Simulation summary

When interstitial Zn (Znᵢ) in ordered Sc₀.₁₂₅Al₀.₈₇₅N (Cm) (atomically ordered alloy) is calculated with r2SCAN with HSE06 band edges (remark: a lower state may be missing; such peaks were too low in GaN), the luminescence band maximum for radiative capture of a hole by the defect with charge 0 is 2.69 eV.
When Be on the C site (BeC) in β-carborundum is calculated with r2SCAN with HSE06 band edges (remark: an unsure finite-size correction; a charge may not be stable; such peaks were too low in GaN), the photoluminescence peak energy for radiative recombination of a conduction-band electron with the defect in charge state +3 is 0.69 eV.
We ran r2SCAN with HSE06 band edges on interstitial P (Pᵢ) in lead zirconate titanate 50/50 (R3m) (remark: a lower state may be missing; such peaks were too low in GaN) and found that its photoluminescence peak energy for radiative recombination of a conduction-band electron with the defect in charge state +4 is 0.80 eV.
When Si on the Zn site (SiZn) in zinc monoselenide is calculated with r2SCAN with HSE06 band edges (remark: a charge may not be stable; such peaks were too low in GaN), the luminescence band maximum for radiative capture of a hole by the defect with charge +1 is 1.02 eV.
When Hf on the Mo site (HfMo) in 2H-moly disulfide (P6₃/mmc) is calculated with r2SCAN+rVV10 with HSE06 band edges (remark: such peaks were too low in GaN), the luminescence band maximum for radiative capture of a hole by the defect with charge -2 is 0.78 eV.
We ran r2SCAN with HSE06 band edges + a polaron self-interaction correction on Gd on Si's site in Si2ON2 (Cmc21) (remark: such peaks were too low in GaN; this method missed its lab check on levels) and found that its photoluminescence peak energy for radiative recombination of a conduction-band electron with the defect in charge state 0 is 3.66 eV.
When Sb on Al's site in YAG (Y3Al5O12) (Ia-3d) (on the 16a site with 6 O neighbours at a mean 1.92 Å) is calculated with r2SCAN with HSE06 band edges (remark: such peaks were too low in GaN), the luminescence band maximum for radiative capture of a hole by the defect with charge 0 is 2.59 eV.
We ran r2SCAN with HSE06 band edges on Hf on the Mg site (HfMg) in magnesium aluminium oxide spinel (remark: such peaks were too low in GaN) and found that its luminescence band maximum for radiative capture of a hole by the defect with charge +1 is 4.30 eV.
We ran r2SCAN with HSE06 band edges on interstitial O (Oᵢ) in boron nitride (F4̄3m) (remark: a lower state may be missing; such peaks were too low in GaN) and found that its photoluminescence peak energy for radiative recombination of a conduction-band electron with the defect in charge state +1 is 3.60 eV.
We ran r2SCAN+rVV10 with HSE06 band edges on interstitial W (Wᵢ) in wurtzite cadmium(II) selenide (P6₃mc) (remark: a lower state may be missing; an unsure finite-size correction; such peaks were too low in GaN) and found that its luminescence band maximum for radiative capture of a hole by the defect with charge +2 is 0.64 eV.
When vanadium on the Ga site in gallium monophosphide is calculated with r2SCAN with HSE06 band edges (remark: such peaks were too low in GaN; this method missed its lab check on levels), the luminescence band maximum for radiative capture of a hole by the defect with charge -1 is 1.54 eV.
We ran r2SCAN with HSE06 band edges on Si on the O site (SiO) in ordered Hf₀.₅Zr₀.₅O₂ (P1̄) (ordered alloy, host site 2i (neighbors: 1 × Hf, 2 × Zr, 1 × O, ⟨d⟩ = 2.20 Å)) (remark: such peaks were too low in GaN) and found that its luminescence band maximum for radiative capture of a hole by the defect with charge 0 is 3.19 eV.